First-principles data

Task: estimate the optB88-vdW//rev-vdW-DF2 result for *SiCH3 → *CH3 + *Si on Mo(110) predosed with carbon to 12.5 atoms nm⁻² (lateral cell area: 1.12 nm²) (remark: the same calculation in rev-vdW-DF2 missed its lab check on clean surfaces' barriers; the surface itself rearranges; the layer rearranges into a lower form than its reference; an adsorbed state may be short-lived; the layer has a lower arrangement that the search missed; the barrier may be too high, as the path starts above the reactants' lowest state; counts from the reactant's rearranged layer; the top may be too high, as its layer is in a higher form than the reactant's; may include a further rebuilding of the surface; the barrier may be too low, as DFT didn't follow the whole path).
Answer: reverse activation barrier from the separately adsorbed products 2.36 eV